Calculated properties

## SnMg₄SiO₈ (space group F4̄3m)
PBEsol+D3(BJ) results
remark: doubtful
hole effective mass (harmonic mean over directions): 3.369 mₑ

## SnHfZn₄O₈ (space group F4̄3m)
r2SCAN results
remark: doubtful
hole effective mass (harmonic mean over directions): 1.864 mₑ

## MgZnCdHgSe4 (space group Pm)
PBE results
remark: doubtful
hole effective mass (harmonic mean over directions): 0.608 mₑ

## Cs2PbSnCl6 (space group Fm-3m)
r2SCAN results
hole effective mass (harmonic mean over directions): 0.158 mₑ

## B2O3 (space group R-3c), sheet, 2 layers
rev-vdW-DF2 results
hole effective mass (harmonic mean over directions): 1.268 mₑ

## Na8Ti3SnO12 (space group C2)
r2SCAN+D3(BJ) results
remark: doubtful
hole effective mass (harmonic mean over directions): 1.520 mₑ

## O1-nickel dioxide
PBE+D3(BJ) results
hole effective mass (harmonic mean over directions): 3.412 mₑ

## yttrium niobate (space group P2/c)
PBEsol results
hole effective mass (harmonic mean over directions): 1.721 mₑ
shear modulus (VRH average): 69.88 GPa
E_Hill: 183.1 GPa
isotropic Poisson ratio (VRH): 0.310
polycrystalline longitudinal sound velocity: 6.697 km/s

## ZrCdAu₆S₆ (space group R3)
PBEsol results
hole effective mass (harmonic mean over directions): 1.431 mₑ

## 1T-hafnium disulphide (space group P3̄m1), 2D form, 4 layers
PBE results
hole effective mass (harmonic mean over directions): 2.611 mₑ

## W₂GaCuO₈ (space group C2/c)
LDA results
hole effective mass (harmonic mean over directions): 2.177 mₑ

## Mg2GeO4 (space group I-42d)
LDA results
hole effective mass (harmonic mean over directions): 3.785 mₑ

## Al₂GaP₂As (space group Imm2)
PBEsol results
hole effective mass (harmonic mean over directions): 0.266 mₑ

## GaInSeTe (space group R3m), 2D form, 3 layers
r2SCAN results
hole effective mass (harmonic mean over directions): 2.009 mₑ

## Ga₂TeSe (space group P3̄m1)
r2SCAN+D3(BJ) results
hole effective mass (harmonic mean over directions): 0.260 mₑ

## SnGe₂S₅O (space group P1)
PBE results
remark: doubtful
hole effective mass (harmonic mean over directions): 1.365 mₑ

## B₆AsP₂Sb₃ (space group P31m)
rSCAN results
hole effective mass (harmonic mean over directions): 0.310 mₑ
enthalpy of mixing ΔH_mix from the P3m1 end members B₂PSb and B₂AsSb: -5.198 meV atom⁻¹

## 2H-tungsten telluride, 2D form, 3 layers
rVV10 results
remark: doubtful
hole effective mass (harmonic mean over directions): 0.415 mₑ

## ZrSiC₂ (space group P6₃mc)
PBE results
hole effective mass (harmonic mean over directions): 0.677 mₑ

## AlB₃N₂P₂ (space group Cm)
PBEsol+D3 results
remark: doubtful
hole effective mass (harmonic mean over directions): 0.651 mₑ

## titanium orthosilicate (space group Pmc2₁)
rev-vdW-DF2 results
remark: doubtful
hole effective mass (harmonic mean over directions): 1.724 mₑ

## In2Ga2Al2SbAs5 (space group C2)
PBEsol results
remark: doubtful: the gap is so narrow that the bands may be inverted
hole effective mass (harmonic mean over directions): 0.063 mₑ

## SrMgHfTiO6 (space group Pmm2)
PBE+U results
hole effective mass (harmonic mean over directions): 1.711 mₑ

## Zn₂Cd₂MgTe₅ (space group R3m)
r2SCAN+D3(BJ) results
hole effective mass (harmonic mean over directions): 0.306 mₑ